Simulation summary

SCAN run on SSe7W4 (space group No. 8) (remark: doubtful: it includes the strain energy of another functional's geometry) finished: formation energy from the elements = -0.55 eV per atom
DFT (PBEsol) run on Be2Zn (space group C2/c) finished: formation energy from the elements = 0.13 eV per atom
PET-OMat-S (machine-learned potential) run on VGe2 (space group P6222) finished: formation energy from the elements = -0.16 eV per atom
revPBE+D3(BJ) run on ClIRb2 (space group No. 123) finished: formation energy from the elements = -2.15 eV per atom